Ti₂RhCuAl₂ [P6̄m2, hexagonal]
functional: MACE-MPA-0 (machine-learned potential)
elastic modulus C44: 36.65 GPa
Poisson's ratio ν_H in the Hill approximation: 0.335
polycrystalline P-wave velocity: 5.938 km s⁻¹
shear sound speed (polycrystalline): 2.957 km s⁻¹
Debye temperature (elastic): 402.7 K

NaHf₂N₃ [P3̄m1, trigonal], (0001)-plane biaxial strain: +1%
functional: PBEsol
wavenumber of the lowest-lying optical phonon at the Brillouin zone centre (negative if imaginary): 69.95 cm-1

LaCdSi [I4₁md, tetragonal]
functional: PBEsol
atomic volume: 24.3 Å³/atom

CsCaIrH₆ [F4̄3m, cubic]
functional: rev-vdW-DF2
computed lowest direct band-gap energy E_dir: 2.822 eV

CdZn4STe4 [I-4]
functional: AM05
computed lowest direct band-gap energy E_dir: 1.216 eV

NbNi₂Zn₃ [P4/mmm, tetragonal]
functional: PBEsol
atomic volume: 12.8 Å³/atom

GaAlSb₂ [R3m, rhombohedral], (0001)-plane biaxial strain: +2.4%
functional: PET-MAD-S 1.6 (machine-learned potential)
atomic volume: 30.3 Å³/atom

TiNb₅N₃ [Cm, monoclinic]
functional: PBEsol
Debye temperature (elastic): 586.5 K